| Crystal | Symmetry | Theory | Calculated band gap [eV] |
|---|---|---|---|
| CaF5Pt | C2/c, monoclinic | r2SCAN meta-GGA | 1.42 |
| CrO4W | Pc, monoclinic | r2SCAN+U | 0.64 |